According to DFT-LDA, Y$_3$Zn$_2$Ga (P-3m1) ((0001) plane strained biaxially by +0.8%) has a near-Fermi-level density of states (DOS, window half-width ≈ 0.2 eV) of 0.933 states/eV per atom.
According to WC, La$_2$Ni$_4$InSi$_3$ (P-4m2) has a near-Fermi-level density of states (DOS, window half-width ≈ 0.2 eV) of 0.711 states/eV per atom.
According to DFT (PBEsol), NbVRu$_3$Ge$_2$ (R3m) has a near-Fermi-level density of states (DOS, window half-width ≈ 0.2 eV) of 0.113 states/eV per atom.
At the optB86b-vdW level, In$_2$SbAl$_2$P$_5$ (I-4m2) (keeping the In$_2$GaAl$_2$P$_5$ lattice) shows a near-Fermi-level density of states (DOS, window half-width ≈ 0.2 eV) of 0.254 states/eV per atom.
At the MN12-L level, Rh$_3$Ga (I4/mmm) shows a near-Fermi-level density of states (DOS, window half-width ≈ 0.2 eV) of 0.471 states/eV per atom and an average Fermi velocity of 3.129 10⁵ m/s.
According to HSE06 hybrid DFT, In$_3$GaNAs$_3$ (R3m) has a near-Fermi-level density of states (DOS, window half-width ≈ 0.2 eV) of 0.083 states/eV per atom.
According to DFT (PBEsol), Sc$_4$AsSb$_2$Bi (P2/m) (under 1.5 GPa pressure) has a near-Fermi-level density of states (DOS, window half-width ≈ 0.2 eV) of 0.191 states/eV per atom.
At the TM level, BaPd$_2$Si (P6$_3$/mmc) (keeping the BaCu$_2$Si lattice) shows a near-Fermi-level density of states (DOS, window half-width ≈ 0.2 eV) of 0.615 states/eV per atom.
At the WC level, MoTlBr$_6$ (Fm-3m) shows a near-Fermi-level density of states (DOS, window half-width ≈ 0.2 eV) of 0.920 states/eV per atom, a spin polarisation near the Fermi level of 99.77 % and a maximum site-projected spin moment of 0.808 Bohr magnetons.
At the HSE06 hybrid DFT level, La$_2$InO$_2$ (I4/mmm) ((001) plane strained biaxially by +1.6%) shows a near-Fermi-level density of states (DOS, window half-width ≈ 0.2 eV) of 0.607 states/eV per atom, an E$_{strain}$ of 4.538 meV atom⁻¹ and a mean in-plane stress σ$_∥$ (positive = tensile) of 1.684 GPa.
According to r²SCAN+D3(BJ), Hf3S5Te (P3m1) (+1.2% biaxial strain in the (0001) plane) has a near-Fermi-level density of states (DOS, window half-width ≈ 0.2 eV) of 0.187 states/eV per atom, an E$_{strain}$ of 2.771 meV atom⁻¹ and a mean in-plane stress σ$_∥$ (positive = tensile) of 1.773 GPa.
According to r2SCAN meta-GGA, CrFe$_3$ (Pm-3n) (remark: doubtful) has a near-Fermi-level density of states (DOS, window half-width ≈ 0.2 eV) of 0.543 states/eV per atom, a spin polarisation near the Fermi level of -27.36 %, a Hill shear modulus of 104.3 GPa, a Young's modulus (Voigt–Reuss–Hill average) of 251.0 GPa, an elastic constant C$_{11}$ of 368.0 GPa and an elastic constant C$_{12}$ of 27.25 GPa.